DFT results

a freestanding Hf0.5Zr0.5O2 membrane with (011) faces and 10 cation layers, derived from the polar oIII polymorph (Pca2_1) ([001] polar axis, Hf and Zr on alternating atomic planes, pristine surfaces) was studied in r²SCAN+rVV10 (remark: not checked against measurements), where its energy of the crystal that it was cut from relative to the bulk monoclinic (P21/c) phase equals 38.7 meV per cation. Within HSE06 on r²SCAN+rVV10 geometries, a free-standing (110) slab of tetragonal (P42/nmc) HfO2 with 6 cation layers (indices defined for lattice constants 3.6, 3.6, 5.2 Å, nothing adsorbed, not allowed to lower its symmetry) (remark: not checked against measurements) is found to have an energy of the crystal that it was cut from relative to the bulk monoclinic (P21/c) phase of 154.7 meV per cation. Within r²SCAN+rVV10, a freestanding ZrO2 membrane with (011) faces and 8 cation layers, derived from the polar oIII polymorph (Pca2_1) (polar axis along c, 1×2 cell, OH⁻ added to the positive face and H⁺ to the negative face, 1 of each per 76 Å² cell) (remark: not checked against measurements) is found to have an energy of the crystal that it was cut from relative to the bulk monoclinic (P21/c) phase of 34.8 meV per cation.